DFT results

- HfSn3O8 in I-42m: HSEsol (remark: doubtful: it includes the strain energy of another functional's geometry) formation energy referenced to the P42/nmc phases of HfO2 and SnO2 -11.02 meV/atom